{"formula": "bare Cu(111)", "case": "bis(ethylcyclopentadienyl)ruthenium adsorbed on a full inhibitor layer of benzenethiol (bound by PhSH → C6H5S* + ½ H2; 5.4 per nm²), 1.48 nm² cell", "xc": "r²SCAN+rVV10", "d_min(H_molecule–H_inhibitor) [Å]": 2.22, "precursor Ru height above the top non-hydrogen atom of the undisturbed layer [Å]": 4.2, "net Bader charge of the adsorbed molecule [e]": 0.00}
{"formula": "clean Ru(0001) surface", "case": "(cyclopentadienyl)tris(dimethylamido)hafnium adsorbed on a full inhibitor layer of 2,2,6,6-tetramethyl-3,5-heptanedione (enol) (bound by Hthd → C11H19O2* + ½ H2; 1.9 per nm²), supercell area of 1.57 nm²", "xc": "r²SCAN+rVV10", "d_min(H_molecule–H_inhibitor) [Å]": 2.25, "precursor Hf height above the top non-hydrogen atom of the undisturbed layer [Å]": 3.6, "net Bader charge of the adsorbed molecule [e]": 0.00}
{"formula": "clean TiN(100)", "case": "bis(tert-butylimido)bis(dimethylamido)molybdenum adsorbed on a full inhibitor layer of acetic acid (bound by AcOH → C2H3O2* + ½ H2; 5.6 per nm²), supercell area of 1.78 nm²", "xc": "r²SCAN+rVV10", "remark": "its electronic state is in doubt", "d_min(H_molecule–H_inhibitor) [Å]": 2.29, "precursor Mo height above the top non-hydrogen atom of the undisturbed layer [Å]": 4.3, "net Bader charge of the adsorbed molecule [e]": 0.01}
{"formula": "amorphous SiO2 with 4.1 OH/nm²", "case": "bis(ethylcyclopentadienyl)ruthenium adsorbed on a full inhibitor layer of trimethoxy(phenyl)silane (bound by SiPh(OMe)3 + H* → SiC8H11O2* + CH4O; 2.1 per nm²), less one molecule per cell,, supercell area of 1.45 nm²", "xc": "r²SCAN+rVV10", "remark": "one patch of a glass that a learned potential made; the reference layer relaxed to a lower form; the slab has a lower form", "d_min(H_molecule–H_inhibitor) [Å]": 2.23, "precursor Ru height above the top non-hydrogen atom of the undisturbed layer [Å]": -1.6, "net Bader charge of the adsorbed molecule [e]": 0.01}
{"formula": "clean Mo(110) surface", "case": "bis(ethylbenzene)molybdenum adsorbed on a full inhibitor layer of butanal (bound by butanal → C4H7O* + ½ H2; 5.9 per nm²), supercell area of 1.54 nm²", "xc": "r²SCAN+rVV10", "d_min(H_molecule–H_inhibitor) [Å]": 2.16, "precursor Mo height above the top non-hydrogen atom of the undisturbed layer [Å]": 3.0, "net Bader charge of the adsorbed molecule [e]": 0.06}
{"formula": "clean W(110) surface", "case": "tetrakis(dimethylamido)hafnium adsorbed on a full inhibitor layer of methanethiol (bound by MeSH → CH3S* + ½ H2; 8.1 per nm²), supercell area of 1.48 nm²", "xc": "r²SCAN+rVV10", "d_min(H_molecule–H_inhibitor) [Å]": 2.20, "precursor Hf height above the top non-hydrogen atom of the undisturbed layer [Å]": 3.9, "net Bader charge of the adsorbed molecule [e]": 0.00}
{"formula": "amorphous HfO2 with 6.7 OH/nm²", "case": "bis(ethylcyclopentadienyl)ruthenium adsorbed on a full inhibitor layer of 3-hexyne (bound by hexyne + H* → C6H11*; 2.5 per nm²), supercell area of 1.19 nm²", "xc": "r²SCAN+rVV10", "remark": "one patch of a glass that a learned potential made", "d_min(H_molecule–H_inhibitor) [Å]": 2.17, "precursor Ru height above the top non-hydrogen atom of the undisturbed layer [Å]": 1.6, "net Bader charge of the adsorbed molecule [e]": 0.01}